Simulation summary

We ran r2SCAN on Li3IrF7 (Cm, no. 8) and found that its magnetisation is 0.086 T.